DFT-PBEsol gives a (010) slab of YAlO3 (yttrium orthoaluminate) (thickness t ≈ 11 Å (ordered-cell indices)) a cell length a of 3.474 Å, a length of lattice vector b of 5.509 Å, a mean nearest-neighbor separation of 1.916 Å and an out-of-plane distance between the outermost atoms of 9.852 Å. DFT-PBEsol gives TlZnCl3(001) (C2/m, monoclinic) (slab thickness = 9.7 Å) a surface energy per unit area of 0.05 J/m2. r2SCAN+D3(BJ)-ATM predicts that a neutral rhodium vacancy (Vac_Rh) (site 2 of 3) in V3Rh5 (Amm2, orthorhombic) (cell size N_atoms = 32) (remark: doubtful: the cells may be in different spin or electronic states, so their differences needn't come from the stated change) has a D(E) averaged from about 0.4 eV below to about 0.4 eV above E_F of 0.849 states/eV per atom and a net spin magnetic moment per cell of 10.62 Bohr magnetons. DFT-PBEsol gives SmScSi (I4/mmm, tetragonal) a D(E) averaged from about 0.2 eV below to about 0.2 eV above E_F of 4.120 states/eV per atom, a DOS spin polarization near E_F of 91.39 % and a maximum site-projected spin moment of 5.639 Bohr magnetons. DFT (r2SCAN) gives Sr2Zn3(110) (Cmce, orthorhombic) (slab thickness = 5.0 Å) a mean nearest-neighbor separation of 2.775 Å, a slab thickness between the outermost nuclei of 4.199 Å and a closest atom–atom distance of 2.470 Å. hybrid DFT (HSE06) gives CdGaAsS(11-20) (R3m, rhombohedral) (slab thickness = 8.1 Å) a surface energy per unit area of 0.49 J/m2. DFT-PBEsol gives a cadmium atom occupying a gallium lattice site (CdGa) (4-fold site) in YAu2Ga2 (Cmme, orthorhombic) (sublattice concentration 1/12) a substitutional energy of 0.57 eV. optB88-vdW gives a lead atom occupying an indium lattice site (PbIn) in MgSc2In (Cmcm, orthorhombic) (sublattice concentration 1/12) (remark: doubtful: it includes the strain energy of another functional's geometry) a substitutional energy of 0.14 eV. DD-RSH-CAM gives Br substituting for Cl in CrFCl2 (Immm) (1 in 16) a calculated largest gap near E_F of 5.255 eV, a calculated gap between the highest occupied and lowest unoccupied levels of 5.255 eV, a net spin magnetic moment per cell of 0.000 Bohr magnetons and a maximum site-projected spin moment of 2.661 Bohr magnetons. r2SCAN+D3(BJ)-ATM gives Ti2NbCN2(100) (I4mm, tetragonal) (slab thickness = 6.1 Å) a workfunction of 3.36 eV. DFT (r2SCAN) gives Cs4RbCuSb2 (R-3m) a formation enthalpy of -0.47 eV atom⁻¹. hybrid DFT (HSE06) gives an aluminum atom occupying an indium lattice site (AlIn) (site 2 of 2) in Ti4AuIn3 (P4/mmm, tetragonal) (sublattice concentration 1/12) a D(E) averaged from about 0.4 eV below to about 0.4 eV above E_F of 0.624 states/eV per atom. DFT-PBEsol gives neutral boron in an interstitial position (B_i) in NiAgCu6 (Pm, monoclinic) (cell size N_atoms = 32) a D(E) averaged from about 0.4 eV below to about 0.4 eV above E_F of 0.376 states/eV per atom. PET-OMat-S (machine-learned potential) predicts that SrPd4In6 (I-42m, tetragonal) has a formation enthalpy of -0.51 eV atom⁻¹. DFT (r2SCAN) predicts that neutral platinum on the gallium site (Pt_Ga) in VPtGa (Cmcm, orthorhombic) (cell size N_atoms = 24) has a D(E) averaged from about 0.4 eV below to about 0.4 eV above E_F of 0.617 states/eV per atom, a net spin magnetic moment per cell of 0.000 Bohr magnetons and a maximum site-projected spin moment of 1.910 Bohr magnetons. hybrid DFT (HSE06) predicts that BaRh2In(10-10) (P63/mmc, hexagonal) (slab thickness = 4.0 Å) has a calculated VBM–CBM gap of 0.00 eV.